Simulation summary

amorphous InGaZnO4 of low density (4.75 g/cm³), O atom (neighbours Ga at 1.84 Å (which has 4 O), Ga at 1.96 Å (4 O), In at 2.08 Å (4 O)), defect-free, quenched sample 6, 1 eV broadening, energy scale calibrated to ZnO's measured peak | LAK with a full core hole on r2SCAN geometries (remark: such values missed their lab check; a learned potential made the glass) | rising-edge energy at 0.25 Mb in the O K-edge absorption spectrum 531.97 eV | spectral centroid E_c of the oxygen K-edge absorption in the range 528 to 548 eV 538.48 eV | location of the 1st of 2 maxima in the O K-edge absorption cross-section 533.3 eV | position of the 2nd of 2 oxygen K-edge absorption peaks 536.4 eV
clean strained Si(001)-(2×1), ε_∥ = −1.5%, neutral Pb atom on Si's site, 2.29 nm² surface cell | rev-vdW-DF2//r2SCAN+rVV10 (remark: r2SCAN+rVV10 missed its lab check) | segregation energy from the ninth to the top atomic layer, negative if favourable -1.93 eV | segregation energy from layer 9 to layer 2, negative if favorable -0.66 eV | E_seg(9→3), inter-row site, negative = favourable -0.41 eV | ΔE_seg (L9 → L3, sub-dimer-row site), <0 favourable -0.34 eV | layer-9-to-layer-4 segregation energy, inter-row position, negative values favour segregation -0.32 eV | segregation energy from the ninth to the fourth atomic layer (under a dimer row), negative if favourable 0.03 eV
hexagonal gallium nitride, B–Be complex (B_Ga–Beᵢ), charge +2, Cs symmetry, local vibrational mode: the 12th highest of 13, shared by the defect's Be and B, in a phonon gap | r²SCAN (remark: its lab check passed, but had no case like this) | harmonic vibrational frequency shift on substituting ¹⁰B for the defect's ¹¹B 2.9 cm^-1
surface-fluorinated bixbyite Y₂O₃(111) (3.1 × 10¹⁴ bridging F/cm²) after HF uptake of 2.1 × 10¹⁴ cm⁻², 1.94 nm² surface cell | r2SCAN+rVV10 | VBM of the upper half of the slab vs. vacuum -5.62 eV | conduction band edge of the slab's upper half on the absolute (vacuum) scale -1.25 eV
gaseous InMe2(nBu), name: butyldimethylindium | binary-encounter-Bethe (BEB) theory on Hartree-Fock orbitals with an ωB97M-V threshold (remark: this method missed its lab check) | peak value of the total electron ionisation cross-section Q_ion 21.0 Å²
the reaction Rh(acac)* → Rh(CH3C(O)CHC(CH2)O)* + H* on Rh(100), acac: acetylacetonate | harmonic transition-state theory on RPBE//rev-vdW-DF2 | log10 of the forward rate constant in s⁻¹ at 200 °C 10.3 | log10 of the forward rate constant in s⁻¹ at 300 °C 10.8 | log10 of the forward rate constant in s⁻¹ at 400 °C 11.1 | log₁₀(k_−1/s⁻¹), reverse step, per site with θ = 1 for each reacting adsorbate, T = 300 °C 7.8
Mo₃Si(110) surface reaction MoOCl* → MoO* + Cl* (Si-terminated slab, 14.8 at./nm² of preadsorbed Si), surface cell area 1.35 nm² | RPBE//rev-vdW-DF2 (remark: the layer has a lower arrangement that the search missed; the surface itself rearranges) | change in transition-state energy from the clean surface, with both energies relative to the gas -0.58 eV
gas-phase dissociative electron attachment e⁻ + CrO2(OH)(OiPr) → CrO2(OH)⁻ + OiPr | ωB97M-V//ωB97X-D3(BJ) (remark: not checked against measurements; the double hybrid and the other functionals disagree) | 0 K thermochemical threshold energy 0.09 eV
HZO (Pc, #7), C–La complex (C_O–La_Hf), polar orthorhombic phase, Hf and Zr in alternate (001) planes, charge +1, on the O site with 2 Hf at 2.12 to 2.24 Å and 2 Zr at 2.15 to 2.26 Å, atom: C with 2 O at 1.49 to 1.50 Å, 2 Zr at 2.16 to 2.36 Å, 1 Hf at 2.48 Å and 1 La at 2.77 Å, part of the defect | PBEsol ΔSCF on r2SCAN geometries (remark: such values missed their lab check) | C 1s XPS chemical shift vs. C on the O site (q = -2) 5.38 eV
polar o-Hf₀.₅Zr₀.₅O₂ co-doped on the cation sublattice with Sr (3.12%) and Ta (6.25%), σ = 0, Zr₁₅Hf₁₄Ta₂SrO₆₄ SQS (one configuration), monodomain, direction 1 = longest axis, direction 3 = +P defined from the fluorite structure | GGA-PBEsol (remark: not checked against measurements) | piezoelectric coefficient e33 -1.42 C m⁻² | piezoelectric coefficient e31 -1.66 C m⁻² | piezoelectric coefficient e32 -1.57 C m⁻² | piezoelectric coefficient e15 -0.21 C m⁻² | piezoelectric coefficient e24 0.79 C m⁻²
thermal Ir ALD recipe on Ir(111) with an Ir(C5H5)(COD) dose, then a dose of O₃, then one of H₂, doses: 10 Pa for 2 s then 100 Pa for 10 s then 100 Pa for 10 s, with 5 s purges, cod: 1,5-cyclooctadiene | a mean-field microkinetic model on rev-vdW-DF2 (worse than guessing on published processes) (remark: this model missed its lab check; the model has no sink for the precursor's carbon, so any that stays limits growth; the precursor may go on decomposing, so the real window may end far lower; the film may be impure) | low-temperature edge of the ALD window for temperatures scanned from 50 to 400 °C 300 °C
amorphous In-Ga-Zn oxide (In:Ga:Zn = 3:1:1), In atom (bonded to 5 O; 3.57 Å from the defect) at an O vacancy holding two H (charge 0; as two H on metals; the missing O was bonded to 1 In and 2 Ga; nearest metals Ga at 2.0 Å, Ga at 2.2 Å, In at 2.7 Å, In at 3.4 Å and In at 3.6 Å) | r²SCAN (remark: not checked against measurements; a learned potential made the glass; with the core hole its sign may differ) | initial-state In 1s core-level shift (CLS) from the mean In binding energy in the defect-free film -0.24 eV | In 1s BE shift (initial state only, same atom, defective minus pristine) 0.13 eV